Simulation summary

| formula | symmetry | system | theory | zero-frequency IPA refractive index n(0) | Δn(ω→0) in the IPA | experiment |
|---|---|---|---|---|---|---|
| RbAg2VS4 | Ama2 | gap: HSE06, wavelength: 589, thickness: 500 | r2SCAN+rVV10 with independent particles and HSE06's gap, at long wavelengths | 2.43 | 0.116 | - |
| RbNi(SeH)Se | P2_1/m | gap: HSE06, wavelength: 510, thickness: 500 | r2SCAN+rVV10 with independent particles and HSE06's gap, at long wavelengths | 2.25 | 0.429 | - |
| InCl | Cmcm | gap: HSE06, wavelength: 450, thickness: 500 | r2SCAN+rVV10 with independent particles and HSE06's gap, at long wavelengths | 2.53 | 0.281 | - |
| Ba8Mn13Pd3O40 | P2/m | gap: HSE06, wavelength: 589, thickness: 500 | r2SCAN+U with independent particles and HSE06's gap, at long wavelengths | 2.29 | 0.201 | - |
| IrAsP | P2_1/c | gap: HSE06, wavelength: 589, thickness: 500 | r2SCAN with independent particles and HSE06's gap, at long wavelengths | 3.89 | 0.173 | - |
| RbBr3 | I4/mcm | gap: HSE06, wavelength: 589, thickness: 500 | r2SCAN+rVV10 with independent particles and HSE06's gap, at long wavelengths | 2.24 | 0.882 | - |
| C8H6O4S2 | P-1 | gap: HSE06, wavelength: 589, thickness: 500 | r2SCAN+D4 with independent particles and HSE06's gap, at long wavelengths | 1.91 | 0.571 | - |
| Na3LuSnO5 | C2/m | gap: HSE06, wavelength: 589, thickness: 500 | r2SCAN with independent particles and HSE06's gap, at long wavelengths | 1.79 | 0.067 | - |
| KNiO2 | C2/m | gap: own, wavelength: 589, thickness: 500 | r2SCAN+U with independent particles and r2SCAN+U's gap, at long wavelengths | 2.47 | 0.727 | - |
| Y2Te3 | Pnma | gap: HSE06, wavelength: 589, thickness: 500 | r2SCAN+rVV10 with independent particles and HSE06's gap, at long wavelengths | 3.27 | 0.110 | - |
| CsMgIrF6 | Imma | gap: HSE06, wavelength: 589, thickness: 500 | r2SCAN with independent particles and HSE06's gap, at long wavelengths | 1.57 | 0.062 | - |
| AcAlF6 | R-3m | gap: HSE06, wavelength: 150, thickness: 500 | r2SCAN+rVV10 with independent particles and HSE06's gap, at long wavelengths | 1.53 | 0.019 | - |
| Li3GaP2 | Cmce | gap: HSE06, wavelength: 589, thickness: 500 | r2SCAN+rVV10 with independent particles and HSE06's gap, at long wavelengths | 2.71 | 0.090 | - |
| Tl2AgVS4 | Fddd | gap: HSE06, wavelength: 589, thickness: 500 | r2SCAN+rVV10 with independent particles and HSE06's gap, at long wavelengths | 2.73 | 0.105 | - |
| SnI2F2 | Cmce | gap: HSE06, wavelength: 589, thickness: 500 | r2SCAN+rVV10 with independent particles and HSE06's gap, at long wavelengths | 2.06 | 0.557 | - |
| Lu3H2O3F | P4_2mc | gap: HSE06, wavelength: 589, thickness: 500 | r2SCAN+rVV10 with independent particles and HSE06's gap, at long wavelengths | 1.99 | 0.011 | - |
| Rb2Li2SnO4 | P-1 | gap: G0W0, wavelength: 589, thickness: 500 | r2SCAN with independent particles and G0W0's gap, at long wavelengths | 1.65 | 0.054 | - |
| Cs5Na3Br8 | Pmmm | gap: G0W0, wavelength: 589, thickness: 500 | r2SCAN+rVV10 with independent particles and G0W0's gap, at long wavelengths | 1.59 | 0.003 | - |
| SrIn2S4 | Cmcm | gap: HSE06, wavelength: 589, thickness: 500 | r2SCAN+rVV10 with independent particles and HSE06's gap, at long wavelengths | 2.62 | 0.066 | - |
| NaBO2 | R-3c | gap: HSE06, wavelength: 589, thickness: 500 | r2SCAN with independent particles and HSE06's gap, at long wavelengths | 1.54 | 0.097 | refractive index = 1.57 (at 589 nm, middle principal value) |
| LiGaSe2 | Pna2_1 | gap: HSE06, wavelength: 589, thickness: 500 | r2SCAN+rVV10 with independent particles and HSE06's gap, at long wavelengths | 2.32 | 0.020 | - |
| Li2ThN2 | P-3m1 | gap: HSE06, wavelength: 589, thickness: 500 | r2SCAN with independent particles and HSE06's gap, at long wavelengths | 2.41 | 0.238 | - |
| cubic BaF2 | Fm-3m | gap: HSE06, wavelength: 220, thickness: 500 | r2SCAN with independent particles and HSE06's gap, at long wavelengths | 1.50 | 0.000 | refractive index = 1.46 (at 588 nm) |
| K2Si5S11 | P1 | gap: HSE06, wavelength: 589, thickness: 500 | r2SCAN+rVV10 with independent particles and HSE06's gap, at long wavelengths | 2.20 | 0.038 | - |